DFT results

When RbZn2BO3Cl2 (space group R32) (6 GPa) is calculated with HSE06+BSE, the binding energy of the lowest zero-momentum exciton is 0.776 eV, the lowest dipole-allowed exciton energy is 4.908 eV and the index of refraction n at a wavelength of 589 nm accounting for electron-hole attraction is 1.771.
We ran HSE06+BSE on the potassium calcium bromide KCaBr3 (space group Cmcm) (biaxially strained by -0.75% in the (001) plane) and found that its binding energy of the lowest zero-momentum exciton is 0.772 eV, its lowest dipole-allowed exciton energy is 4.897 eV and its index of refraction n at a wavelength of 589 nm accounting for electron-hole attraction is 1.911.
We ran HSE06+BSE on the rubidium gold carbide RbAuC2 (space group P4/mmm) and found that its binding energy of the lowest zero-momentum exciton is 0.925 eV and its lowest dipole-allowed exciton energy is 2.531 eV.
When tetragonal SrMoO4 is calculated with HSE06+BSE, the binding energy of the lowest zero-momentum exciton is 1.767 eV, the lowest dipole-allowed exciton energy is 3.819 eV and the index of refraction n at a wavelength of 589 nm accounting for electron-hole attraction is 1.977. In experiments on it, the refractive index is 1.91 (at 589 nm).
We ran HSE06+BSE on the calcium fluoride CaF2 (space group Fm-3m) and found that its binding energy of the lowest zero-momentum exciton is 1.411 eV, its lowest dipole-allowed exciton energy is 8.289 eV and its index of refraction n at a wavelength of 589 nm accounting for electron-hole attraction is 1.577. As measured, CaF2 (Fm-3m) has an exciton binding energy of 1 eV (single crystal, from exciton peak to conduction band bottom, spectra accuracy about 0.6 eV, X-ray emission/quantum yield spectra) and a refractive index of 1.434 (fluorite, visible light).
When POF (space group Pna21) is calculated with G0W0+BSE, the binding energy of the lowest zero-momentum exciton is 1.212 eV, the lowest dipole-allowed exciton energy is 5.026 eV and the index of refraction n at a wavelength of 589 nm accounting for electron-hole attraction is 1.691.
We ran HSE06+BSE on RbH2I (space group Pmmn) (using the CsH2I cell parameters) and found that its binding energy of the lowest zero-momentum exciton is 1.278 eV, its lowest dipole-allowed exciton energy is 4.020 eV and its index of refraction n at a wavelength of 589 nm accounting for electron-hole attraction is 1.843.
We ran HSE06+BSE on KNa2PO3S (space group Cm) and found that its binding energy of the lowest zero-momentum exciton is 1.496 eV, its lowest dipole-allowed exciton energy is 4.654 eV and its index of refraction n at a wavelength of 589 nm accounting for electron-hole attraction is 1.788.
When the mercury hafnium fluoride HgHfF6 (space group Fm-3m) is calculated with HSE06+BSE, the binding energy of the lowest zero-momentum exciton is 2.900 eV, the lowest dipole-allowed exciton energy is 5.064 eV and the index of refraction n at a wavelength of 589 nm accounting for electron-hole attraction is 1.583.
We ran G0W0+BSE on AlB4N5 (space group I-4m2) and found that its binding energy of the lowest zero-momentum exciton is 0.381 eV and its index of refraction n at a wavelength of 589 nm accounting for electron-hole attraction is 2.139.
We ran HSE06+BSE on ordered Al0.5In0.5OCl (space group Pmm2) and found that its binding energy of the lowest zero-momentum exciton is 0.837 eV, its lowest dipole-allowed exciton energy is 4.362 eV and its index of refraction n at a wavelength of 589 nm accounting for electron-hole attraction is 1.909.
We ran HSE06+BSE on BaHfAs2O8 (space group C2/m) (using the BaTiAs2O8 cell parameters) and found that its binding energy of the lowest zero-momentum exciton is 1.040 eV, its lowest dipole-allowed exciton energy is 5.143 eV and its index of refraction n at a wavelength of 589 nm accounting for electron-hole attraction is 1.872.
We ran HSE06+BSE on Tl2ZrF6 (space group P-3m1) (+2% biaxial strain in the (0001) plane) and found that its binding energy of the lowest zero-momentum exciton is 0.826 eV, its lowest dipole-allowed exciton energy is 5.446 eV and its index of refraction n at a wavelength of 589 nm accounting for electron-hole attraction is 1.907.
We ran HSE06+BSE on LiLaYC3O9F (space group P3m1) (remark: doubtful) and found that its binding energy of the lowest zero-momentum exciton is 1.590 eV and its index of refraction n at a wavelength of 589 nm accounting for electron-hole attraction is 1.790.
We ran HSE06+BSE on the calcium oxide CaO (4 GPa) and found that its binding energy of the lowest zero-momentum exciton is 0.473 eV, its lowest dipole-allowed exciton energy is 5.197 eV and its index of refraction n at a wavelength of 589 nm accounting for electron-hole attraction is 2.038. Measurements on CaO (cubic, Fm-3m) at ambient pressure find a refractive index of 1.837 (293 K).
We ran HSE06+BSE on NaHClBr (space group Cm) (biaxially strained by +1.5% in the (100) plane) and found that its binding energy of the lowest zero-momentum exciton is 0.981 eV, its lowest dipole-allowed exciton energy is 4.749 eV and its index of refraction n at a wavelength of 589 nm accounting for electron-hole attraction is 1.847.